HSE03 gives a tetragonal WCoPt2(100) slab (I4/mmm) (d_slab = 3.8 Å) (remark: doubtful: it includes the strain energy of another functional's geometry) a surface energy per unit area of 2.10 J m-2. PBEsol predicts that a tetragonal Co5Pt4(110) slab (I4/mmm) (d_slab = 11.1 Å) has a surface energy per unit area of 2.21 J m-2. LDA gives a tetragonal AgBO2(110) slab (I-42d) (d_slab = 4.9 Å) (remark: doubtful: it includes the strain energy of another functional's geometry) a surface energy per unit area of 0.73 J m-2. PBEsol predicts that a tetragonal Nb5Ir4Rh(101) slab (P4/mmm) (d_slab = 8.4 Å) has a surface energy per unit area of 3.04 J m-2. HSE06 predicts that the (110) surface of Sc5FeZn4 (P4/mmm) (4.6 Å film) (remark: doubtful: it includes the strain energy of another functional's geometry) has a surface energy per unit area of 1.53 J m-2. PBEsol predicts that an orthorhombic TaPt5(010) slab (Cmmm) (d_slab = 11.8 Å) has a surface energy per unit area of 1.87 J m-2. LDA+SOC gives an alpha-Na2UO4(100) slab (d_slab = 14.2 Å) a surface energy per unit area of 0.64 J m-2. PBEsol gives a tetragonal RuRh3(100) slab (I4/mmm) (d_slab = 9.4 Å) a surface energy per unit area of 2.99 J m-2. PBEsol predicts that a monoclinic Hf2PdSi2(100) slab (C2/m) (d_slab = 13.4 Å) has a surface energy per unit area of 2.28 J m-2. PET-OMat-S (machine-learned potential) gives a monoclinic PbCdSn2Te4(010) slab (C2/m) (d_slab = 6.6 Å) a surface energy per unit area of 0.30 J m-2. optB86b-vdW predicts that a rhombohedral VCo2Si3(11-20) slab (R3m) (d_slab = 7.5 Å) (remark: doubtful: it includes the strain energy of another functional's geometry) has a surface energy per unit area of 2.37 J m-2. r2SCAN gives the (010) surface of ZrTi2WN2 (Amm2) (6.9 Å film) a surface energy per unit area of 2.20 J m-2. PBEsol predicts that a hexagonal Sc3PtGa5(10-10) slab (P-62m) (d_slab = 17.2 Å) has a surface energy per unit area of 1.64 J m-2. LDA gives the (100) surface of ScGa (Cmcm) (4.0 Å film) (remark: doubtful: it includes the strain energy of another functional's geometry) a surface energy per unit area of 1.66 J m-2. SCAN+rVV10 predicts that the (110) surface of VMoFe2 (P4/mmm) (3.9 Å film) (remark: doubtful: it includes the strain energy of another functional's geometry) has a surface energy per unit area of 2.80 J m-2. r2SCAN gives an orthorhombic Cd2HgSeTe2(010) slab (Cmc21) (d_slab = 11.7 Å) a surface energy per unit area of 0.20 J m-2. PET-MAD-S 1.6 (machine-learned potential) predicts that a monoclinic Y2Al3Si2(100) slab (C2/m) (d_slab = 9.9 Å) has a surface energy per unit area of 1.21 J m-2. HSE06 predicts that an orthorhombic BaAu2SnS4(010) slab (I222) (d_slab = 11.5 Å) has a surface energy per unit area of 0.07 J m-2. HSE06 gives the (110) surface of In4HgSe3 (Pmn21) (12.0 Å film) (remark: doubtful: it includes the strain energy of another functional's geometry) a surface energy per unit area of 0.30 J m-2. HSE06 gives a monoclinic Sc5SiS5(100) slab (C2/m) (d_slab = 5.5 Å) (remark: doubtful: it includes the strain energy of another functional's geometry) a surface energy per unit area of 1.64 J m-2. r2SCAN+D3(BJ) gives a monoclinic HfSnO4(001) slab (P2/c) (d_slab = 10.5 Å) a surface energy per unit area of 1.90 J m-2. PET-MAD-S 1.6 (machine-learned potential) gives a tetragonal LaRhP(110) slab (I41md) (d_slab = 5.8 Å) a surface energy per unit area of 1.21 J m-2. LDA predicts that an orthorhombic GaAlBAs3(100) slab (Imm2) (d_slab = 7.5 Å) (remark: doubtful: it includes the strain energy of another functional's geometry) has a surface energy per unit area of 0.86 J m-2. HSEsol gives the (010) surface of Ga2S2Te (Cc) (6.9 Å film) (remark: doubtful: it includes the strain energy of another functional's geometry) a surface energy per unit area of 0.55 J m-2.